formula, space group, case, theory, density of states within about 0.4 eV of the Fermi level [states/eV per atom]
Ca6TaO8, Fm-3m, "Sb substituting for Ca, 16.7% Sb", r²SCAN, 0.001
Al3 Co1 Rh1 Ru1, #156, -, r2SCAN+rVV10, 0.247
La3Rh4Ga2, C2/m, "neutral La interstitial, 27-atom cell", r²SCAN, 0.600
NbTe2, P-6m2, -, r2SCAN+D3(BJ), 0.745
Al3 Hf2 Rh1, #166, -, HSE, 0.518
Ag2In, I41/amd, -, r²SCAN, 0.285
Ga4 In4 Mg1, #139, "neutral hydrogen at an interstitial site (Hᵢ), 27-atom host supercell", DFT-LDA, 0.383
MAX-phase Ta₂GaC, -, -, v2-sregTM, 0.343